Simulation summary

| crystal | case | functional | remark | result |
|---|---|---|---|---|
| CH2OH* on CO-precovered Ir(211), 9.1 CO nm⁻² | 1.09 nm² of surface per periodic cell | optB88-vdW//rev-vdW-DF2 | the same calculation in rev-vdW-DF2 missed its lab check on clean surfaces; the layer rearranges into a higher form than its reference, and a lower one may exist | energy of formation from CH4(g), H2O(g) and H2(g) 1.25 eV |
| CH2CHCC/Rh(100) adsorption system | - | r2SCAN+rVV10//rev-vdW-DF2 | the same calculation in rev-vdW-DF2 missed its lab check | reaction energy of formation from gaseous CH4 and gaseous H2 3.69 eV |
| amorphous indium gallium oxide (1:5 In:Ga) with one O replaced by Cl | site-averaged, Fermi level at the conduction band minimum (n-type limit), ½Cl2 and ½O2 references | HISS | a learned potential made the glass; not checked against measurements; some of its traps are shallow in r2SCAN, and may ionise in a larger cell | defect formation energy, q = -1 3.40 eV |
| NH2 adsorbed on Ru(0001) precovered with 11.8 F per nm² | 1.02 nm² cell | r2SCAN+rVV10//rev-vdW-DF2 | the same calculation in rev-vdW-DF2 missed its lab check on clean surfaces | reaction energy of formation from gaseous NH3 and gaseous H2 -0.59 eV; adsorption energy penalty vs. the clean surface (positive = weaker binding) 0.22 eV |
| atomic H adsorbed on Al/Ni-terminated NiAl(110) precovered with 3.2 PF3 per nm² | 0.94 nm² of surface per periodic cell | rev-vdW-DF2 | this method missed its lab check on clean surfaces | energy of formation from H2(g) -0.31 eV; adsorption energy penalty vs. the clean surface (positive = weaker binding) -0.01 eV |
| SiH3SiHSiH3 on the N(CH3)2-modified NbSi2(10-12) slab (silicon termination, initial N(CH3)2 surface density 3.9 per nm²) | 1.53 nm² of surface per periodic cell | r2SCAN+rVV10//rev-vdW-DF2 | the same calculation in rev-vdW-DF2 missed its lab check on clean surfaces; the surface itself rearranges; the layer rearranges into a higher form than its reference, and a lower one may exist; an adsorbed state may be short-lived | reaction energy of formation from gaseous SiH4 and gaseous H2 -1.14 eV; adsorption energy penalty vs. the clean surface (positive = weaker binding) 0.57 eV |
| CH2CHCC–TiSi2(131) adsorption system (Strukturbericht C54 substrate, Si/Ti termination, Miller indices in the a < b < c setting) | - | RPBE//rev-vdW-DF2 | the same calculation in rev-vdW-DF2 missed its lab check | reaction energy of formation from gaseous CH4 and gaseous H2 5.28 eV |
| PH adsorbed on Al/Ru-terminated RuAl(110) | - | r2SCAN+rVV10//rev-vdW-DF2 | the same calculation in rev-vdW-DF2 missed its lab check; the slab's lower magnetic state isn't used | reaction energy of formation from gaseous PH3 and gaseous H2 -1.91 eV |
| adsorbed SiH2I on the Ni-terminated δ-phase Ni2Si(100) slab (lattice parameters b < a < c) with a preadsorbed CH2CHCH2 coverage of 2.9 nm⁻² | 1.05 nm² of surface per periodic cell | RPBE//rev-vdW-DF2 | the same calculation in rev-vdW-DF2 missed its lab check on clean surfaces | energy of formation from SiH4(g), HI(g) and H2(g) -0.59 eV |